trigonal CdHgTe2 in P3m1, (11-20) surface plane, thickness t = 9.4 Å / PW91 / ionization potential: 5.26 eV